{"formula": "NaCa3IrO6", "sg": "R-3c", "case": "gap: own, wavelength: 317, period: 100, width: 30, height: 150", "xc": "Meep, on r²SCAN with the gap of VASP's r²SCAN", "extinction ratio of the wire-grid polariser at a wavelength of 317 nm [dB]": 1.9, "wire-grid polarizer transmittance at 317 nm [%]": 88}